Calculated properties

AM05 gives a (110)-oriented surface of cobalt monogermanide (space group Pm-3m, #221) (8.2-Å-thick slab) a WF of 4.5 eV.